First-principles data

1. bismuth diffusion along the Σ11 (113)[1-10] symmetric tilt grain boundary in face-centered cubic copper: RPBE (remark: the same calculation in r2SCAN missed its lab check) E_seg relative to the most stable bulk Cu site (negative = bound) -0.50 eV